compound & system & functional & length of the new Sn-N bond in the product [Å] \\
\hline
Si(100)-(2×1), with one NH2 and one H on each dimer, and every NH2 on the same side of the row & reaction N-H* + Sn(NMe2)4 → N-Sn(NMe2)3* + HNMe2 (first ligand exchange), 1.18 nm² cell & r2SCAN+rVV10 & 2.02 \\